We ran r²SCAN on the (010) surface of coesite (SiO2) (C2/c) (remark: may be polar) and found that its surface energy is 2.57 J/m². In the lab, SiO2 (amorphous) shows a mean surface energy of 0.26 J/m² (296 K, total surface energy (enthalpy), heat of solution).
We ran r²SCAN+rVV10 on the (101) surface of Cu2InGaTe4 (I-4) and found that its surface energy is 0.53 J/m².
We ran r²SCAN on the (001) facet of tetragonal MgHgSn$_2$P$_4$ (I$\bar{4}$) (remark: may be polar) and found that its surface energy is 0.74 J/m².
We ran r²SCAN on the (012) facet of orthorhombic HfTiO$_4$ (P2$_1$2$_1$2) and found that its surface energy is 1.27 J/m².
We ran r²SCAN on the (11$\bar{2}$0) facet of rhombohedral Zr$_3$TiFe$_8$ (R3m) and found that its surface energy is 2.50 J/m².
When the (211) facet of maldonite (Au$_2$Bi) is calculated with r²SCAN+D4, the surface energy is 0.94 J/m².
We ran r²SCAN on the (121) facet of orthorhombic Gd$_3$Pd$_4$Zn$_4$ (Immm) and found that its surface energy is 1.13 J/m².
When the (213) facet of tetragonal CaLa$_2$S$_4$ (I$\bar{4}$2d) is calculated with r²SCAN, the surface energy is 0.75 J/m².
When the (100) facet of spinel MnCr$_2$S$_4$ is calculated with r²SCAN (remark: may be polar), the surface energy is 0.86 J/m².
We ran r²SCAN on the (0001) facet of trigonal CaAu$_6$Bi$_2$ (P3m1) and found that its surface energy is 0.67 J/m².
When the (01$\bar{1}$8) facet of rhombohedral Fe$_5$Ni$_2$ (R$\bar{3}$m) is calculated with r²SCAN, the surface energy is 2.45 J/m².
When the (001) facet of orthorhombic CuRuO$_4$ (Pnc2) is calculated with r²SCAN, the surface energy is 0.87 J/m².
We ran r²SCAN on the (114) facet of tetragonal PbZrO$_4$ (I4$_1$/a) and found that its surface energy is 1.03 J/m².
We ran GGA-PBEsol on the (112) facet of monoclinic Ni$_3$Sn$_4$ (C2/m) (ISPIN = 1) and found that its surface energy is 1.17 J/m².
We ran r²SCAN on the (001) facet of monoclinic Ag$_2$MgSiSe$_3$S (Cm) and found that its surface energy is 0.32 J/m².
We ran r²SCAN+rVV10 on the (011) facet of orthorhombic Li$_2$B$_2$S$_5$ (Cmcm) and found that its surface energy is 0.23 J/m².
We ran r²SCAN+D4 on the (100) surface of P4O7Se (P-1) and found that its surface energy is 0.12 J/m².
We ran r²SCAN+rVV10 on the (101) facet of defect chalcopyrite ZnGa$_2$Te$_4$ (I$\bar{4}$) and found that its surface energy is 0.50 J/m².
When the (0001) surface of Ni5O8 (R-3m) is calculated with r²SCAN+U, the surface energy is 1.01 J/m².
We ran r²SCAN+rVV10 on the ($\bar{1}$12) facet of triclinic Bi$_4$O$_7$ (P$\bar{1}$) (remark: perhaps lowered by a distortion) and found that its surface energy is 0.83 J/m².
When the (130) surface of C2F6 (C2/m) is calculated with r²SCAN+D4, the surface energy is 0.07 J/m².
We ran r²SCAN on the (102) facet of tetragonal Fe$_2$Pt (I4/mmm) and found that its surface energy is 1.94 J/m².
We ran r²SCAN on the (001) surface of BaLaZnRuO6 (P1) (remark: may be polar) and found that its surface energy is 1.15 J/m².
When the (211) facet of cubic TaRe (Pm$\bar{3}$m) is calculated with r²SCAN, the surface energy is 3.69 J/m².
When the (01$\bar{1}$8) facet of rhombohedral Rb$_6$Au$_2$Se (R$\bar{3}$m) is calculated with r²SCAN+rVV10, the surface energy is 0.19 J/m².
We ran r²SCAN on the (101) facet of tetragonal RbGa$_3$ (I$\bar{4}$m2) (alternate slab termination) (remark: may be polar) and found that its surface energy is 0.48 J/m².
When the (110) facet of tetragonal MgGa$_2$SnN$_4$ (I$\bar{4}$2m) is calculated with r²SCAN, the surface energy is 1.87 J/m².
We ran r²SCAN on the (221) facet of cubic Co$_3$Pt (Pm$\bar{3}$m) and found that its surface energy is 2.27 J/m².
We ran r²SCAN on the (107) facet of tetragonal NbAs (I4$_1$md) and found that its surface energy is 2.04 J/m².
We ran r²SCAN+U on the (010) surface of NiSiO3 (C2/c) and found that its surface energy is 1.22 J/m².
We ran r²SCAN on the (10$\bar{1}$1) facet of trigonal TiTa$_2$Fe$_8$Al (P3m1) and found that its surface energy is 2.64 J/m².
We ran r²SCAN on the (001) facet of tetragonal TiGeSb (P4/nmm) and found that its surface energy is 0.89 J/m².